Computed values

Formula	System	Method	Remark	Log10 of the equilibrium fractional coverage by the intact molecule, ignoring reactions (400 °C)
methyl-functionalized amorphous SiO$_2$ (model of SiOCH) with 2.8 Si-CH$_3$/nm² and 1.4 OH/nm²	MoO2Cl2 adsorbed on a full inhibitor layer of trimethoxy(propyl)silane (bound by Si(nPr)(OMe)3 + H* → SiC5H13O2* + CH4O; 0.7 per nm²), 1.45 nm² cell, gas at 10 Pa	transition-state theory on HSE06-D3(BJ)//r2SCAN+rVV10	not checked against measurements; one patch of a glass that a learned potential made; the slab may have a lower form; with estimated vibrations	-10.1